Ta2O5 [C2/m], started as C2/m by revPBE (remark: doubtful: it includes the strain energy of another functional's geometry) => formation enthalpy -2.6 eV per atom [observed: Ta2O5 (phase not stated): formation enthalpy = -3.029 eV/atom (298 K)]
high quartz (silica) by MACE-MPA-0 (machine-learned potential) => formation enthalpy -3.0 eV per atom [observed: SiO2 (alpha quartz, P3121): formation enthalpy = -910.7 kJ/mol, or -3.146 eV/atom (single crystal, 298.15 K)]
Na2Nb2O3Te3 [R3m, No. 160] by MACE-MPA-0 (machine-learned potential) => formation enthalpy -1.3 eV per atom
Sn2GeTe3 [P-3m1, No. 164] by AM05 => formation enthalpy -0.2 eV per atom
In3PAsSb [P3m1, No. 156] by PET-OMat-S (machine-learned potential) => formation enthalpy -0.2 eV per atom
CdZnO2 [P3m1, No. 156] by GGA-PBE => formation enthalpy -1.2 eV per atom
CdMg3S3Te [P3m1, No. 156] by GGA-PBEsol => formation enthalpy -1.0 eV per atom
B2AlN3 [P3m1, No. 156] by GGA-PBEsol => formation enthalpy -1.1 eV per atom
SnGe4C [P21, No. 4] by MACE-MPA-0 (machine-learned potential) => formation enthalpy 0.3 eV per atom
Sc2InHf2N5 [R-3m, No. 166] by MACE-MPA-0 (machine-learned potential) => formation enthalpy -1.5 eV per atom
AuAlH4 [Cmmm, No. 65] by GGA-PBE (remark: doubtful: it includes the strain energy of another functional's geometry) => formation enthalpy 0.2 eV per atom
CuInO2 (copper indium oxide) [P4mm, No. 99] by PW91 (remark: doubtful: it includes the strain energy of another functional's geometry) => formation enthalpy -0.7 eV per atom
InGa3PSb3 [R3m, No. 160] by PET-OMAD-S (machine-learned potential) => formation enthalpy -0.1 eV per atom
tetragonal thallium monoselenide by PET-OMat-S (machine-learned potential) => formation enthalpy -0.3 eV per atom [observed: formation enthalpy = -61.3 kJ/mol (298 K)]
Pr2Cr2Co15 [C2/m, No. 12] by GGA-PBE => formation enthalpy 0.0 eV per atom
hexagonal tungsten disilicide by r²SCAN (remark: doubtful: it includes the strain energy of another functional's geometry) => formation enthalpy -0.2 eV per atom [observed: WSi2 (I4/mmm): formation enthalpy = -0.325 eV/atom (298 K)]